First-principles data

| compound | symmetry | functional | result |
|---|---|---|---|
| InZn$_{2}$La$_{6}$ | Immm, No. 71 | r2SCAN | states at the Fermi level per eV per atom of its element (La 5d) 1.24; states at the Fermi level per eV per atom of its element (La 4f) 0.12; states at the Fermi level per eV per atom of its element (Zn 3d) 0.017; states at the Fermi level per eV per atom of its element (In 5s) 0.033; states at the Fermi level per eV per atom of its element (In 5p) 0.58 |
| Ir$_{2}$CoV | P4/mmm, No. 123 | r2SCAN | states at the Fermi level per eV per atom of its element (V 3d) 0.63; states at the Fermi level per eV per atom of its element (Co 3d) 0.60; states at the Fermi level per eV per atom of its element (Ir 5d) 0.46 |